Simulation summary

- Ru2CoNi2Al5 (P4mm): DFT-LDA (remark: doubtful: it includes the strain energy of another functional's geometry) formation energy -0.67 eV per atom
- orthorhombic Ti₃B₄ (Immm): MS-B86bl (remark: doubtful: it includes the strain energy of another functional's geometry) formation energy -0.95 eV per atom
- rhombohedral ordered In₃Se₀.₂₅S₀.₇₅ (R3̄m): PET-OMat-S (machine-learned potential) formation energy -0.20 eV per atom
- K5LiSb2 (R-3m): hybrid DFT (HSE06) formation energy -0.49 eV per atom
- trigonal PtAg (P3̄m1): DFT-LDA (remark: doubtful: it includes the strain energy of another functional's geometry) formation energy 0.04 eV per atom
- tetragonal Hf₂Ge (I4/mcm): DFT (PBEsol) formation energy -0.72 eV per atom
- Zr3Ir2NiZnAl2 (Amm2): DFT (r2SCAN) formation energy -0.82 eV per atom
- SnGe4Si (Cm): SevenNet-l3i5 (machine-learned potential) formation energy 0.03 eV per atom